Q: What does r²SCAN give for orthorhombic NaEuAsS₄ (space group Ama2)?
A: The centroid of the Na-projected phonon DOS is 141 1/cm, the centroid of the Eu-projected phonon DOS is 77 1/cm, the centroid of the As-projected phonon DOS is 221 1/cm and the centroid of the S-projected phonon DOS is 215 1/cm.

Task: estimate the HSE06 + spin-orbit coupling result for mobile holes (h⁺) in NASICON NaTi₂(PO₄)₃.
Answer: peak relaxation-time-normalized power factor at 300 K 6.8 ×10¹⁰ W/(m K² s), peak relaxation-time-normalized power factor at 600 K 13 ×10¹⁰ W/(m K² s) and peak relaxation-time-normalized power factor at 900 K 15 ×10¹⁰ W/(m K² s)

Task: estimate the HSE06 + spin-orbit coupling result for electrons in Ca2Pd(PO4)2 (space group C2/m).
Answer: 300 K Seebeck coefficient when doped to 1e+18 carriers per cubic centimeter -736 μV/K, 300 K Seebeck coefficient when doped to 1e+19 carriers per cubic centimeter -537 μV/K, 300 K Seebeck coefficient when doped to 1e+20 carriers per cubic centimeter -338 μV/K and 300 K Seebeck coefficient when doped to 1e+21 carriers per cubic centimeter -130 μV/K

Task: estimate the r2SCAN+rVV10 result for MgGa2Te4 (space group R-3m).
Answer: one-dimensional rms displacement of Mg atoms at 298 K 0.162 angstrom, one-dimensional rms displacement of Ga atoms at 298 K 0.127 angstrom and one-dimensional rms displacement of Te atoms at 298 K 0.131 angstrom

Q: What does r²SCAN give for monoclinic Sr₂AgBiO₆ (space group P2₁/c) (for T = 600 K)?
A: The κL is 2.4 W/(m·K), the lattice thermal conductivity κ_pure of isotopically pure material is 2.4 W/(m·K), the phonon thermal conductivity κph in grains of size 100 nm is 2.0 W/(m·K), the thermal diffusivity of the lattice is 0.91 mm²/s, the isochoric heat capacity Cv is 2.62 MJ/(m³ K) and the heat-capacity-weighted mean anharmonic linewidth relative to frequency (%) is 5.6.

Task: estimate the r²SCAN result for tetragonal BaSrMg₂F₈ (space group I4̄).
Answer: C16 16.9 GPa

Q: What does r2SCAN+rVV10 and r2SCAN give for tetragonal Ba₅Bi₃F (space group I4/mcm)?
A: The electron Fröhlich coupling constant is 1.10, the polaron binding energy for electrons is 15 meV, the electron polaron effective mass is 0.39 mₑ, the Fröhlich α (holes) is 1.26, the hole-polaron binding energy Eb is 17 meV and the hole polaron effective mass is 0.59 mₑ.

Task: estimate the r²SCAN result for BaSbAsO6 (space group P312).
Answer: ordinary refractive index 1.855 and n (E ∥ c) 1.727